Computed values

Formula, Case, Functional, Bond-breaking Sn···C distance [Å], Mayer bond order for the Sn-C bond being cleaved, Bond-breaking H···I distance [Å], Mayer bond order for the H-I bond being cleaved, Interatomic distance R(Sn-I) of the incipient bond [Å], Mayer bond order of the forming Sn-I bond
transition state for conversion of Sn(CH₃)₄ and HI into Sn(CH₃)₃I and CH₄ by homogeneous vapor-phase protonolysis, via the spin-singlet route, ωB97X-D3(BJ), 2.29, 0.68, 1.92, 0.56, 3.47, 0.18